r²SCAN predicts that Sb substituting for Te in TiRuTe (space group F-43m) (1 in 8) has an a of 6.109 Å, an average nearest-neighbor distance at the 4-coordinate dopant site of 2.660 Å and a volumetric strain based on volume per atom of 0.155 %. PBE0@PBE gives the (010) surface plane of MgSrF4 (space group #36) (t_film = 22.1 Å) an EA of 0.9 eV.